First-principles data

transition-state theory on r²SCAN+rVV10 run on otherwise H-covered Si(001)-2×1 with rebonded SB steps, reaction SiH3CH3(g) → SiH2CH3* + H* (dissociative adsorption) at two neighbouring rebonded atoms at a step's foot (bare Si and bare Si), 4.73 nm² cell (remark: this method missed its lab check on barriers; the saddle may be that of another motion) finished: log10 of the rate of crossing the barrier in s⁻¹ (from the gas at 1 Torr, per free site, 400 °C) = 3.4, log10 of the rate of crossing the barrier in s⁻¹ (from the gas at 1 Torr, per free site, 600 °C) = 3.1, log10 of the rate of crossing the barrier in s⁻¹ (from the gas at 1 Torr, per free site, 800 °C) = 3.0, log10 of the rate of crossing the barrier in s⁻¹ (from the gas at 1 Torr, per free site, 1000 °C) = 3.0, log10 of the rate constant of crossing the barrier in s⁻¹ (from the adsorbed state, 400 °C) = 11.7, log10 of the rate constant of crossing the barrier in s⁻¹ (from the adsorbed state, 600 °C) = 11.8
transition-state theory on HSE06-D3(BJ)//r²SCAN+rVV10 run on α-cristobalite SiO2(101) at a single-silanol coverage of 4.9 groups/nm², etch step (*O)3SiCl + HF(g) → (*O)3SiF + HCl(g) (HF replacing Cl), 1.63 nm² cell (remark: r2SCAN+rVV10 missed its lab check on barriers; a higher saddle may lie on the way) finished: log10 of the rate of crossing the barrier in s⁻¹ (from the gas at 1 Torr, per free site, 250 °C) = -9.2, log10 of the rate of crossing the barrier in s⁻¹ (from the gas at 1 Torr, per free site, 600 °C) = -4.4, log10 of the rate constant of crossing the barrier in s⁻¹ (from the adsorbed state, 25 °C) = -18.6, log10 of the rate constant of crossing the barrier in s⁻¹ (from the adsorbed state, 250 °C) = -5.1, log10 of the rate constant of crossing the barrier in s⁻¹ (from the adsorbed state, 600 °C) = 2.1